| crystal | case | method | remark | isotropic hyperfine coupling constant of ¹⁷⁷Hf [MHz] | ¹⁷⁷Hf anisotropic hyperfine parameter b (A∥ = a + 2b) [MHz] |
|---|---|---|---|---|---|
| monoclinic HfO₂ | F–C defect pair (Fᵢ–C_O), charge 0, spin 1/2, on the O site with 3 Hf at a mean 2.08 Å, about C1 symmetry, nucleus: Hf with 7 O at 2.09 to 2.27 Å and 1 C at 2.21 Å, 2.21 Å from the atom with the most spin | PBEsol on HSE06 geometries | a lower, rearranged state exists; the isotropic part lacks core polarization | -13.8 | 0.44 |